DFT results

Q: What does hybrid DFT (HSE06) give for the In_Si-Sn_Si associate in diamond cubic silicon (remark: shallow levels aren't counted)?
A: The highest stable charge state is 0 e and the q_min (most negative stable charge) is -1 e.

Task: estimate the hybrid DFT (HSE06) result for Ca on La's site next to a vacancy of O in rhombohedral LaAlO3 in R-3c (remark: a level of Ca_La–v_O may be missing; shallow levels aren't counted).
Answer: highest stable charge state 2 e and q_min (most negative stable charge) -1 e